isolated neutral Ni–Mo diatomic system, lowest-energy state found, separate α and β spatial orbitals | scalar-relativistic r2SCAN | spin-squared expectation value ⟨S²⟩ at 2 Å 6.29 | spin-squared expectation value ⟨S²⟩ at 2.2 Å 6.73